DFT (r2SCAN) run on hexagonal Au₃Cu₂Ba (P6/mmm, hexagonal) finished: elastic constant (C11) = 98.1 GPa, elastic constant (C12) = 75.7 GPa, elastic constant (C13) = 83.5 GPa, elastic constant (C33) = 151 GPa, elastic constant (C44) = 34.9 GPa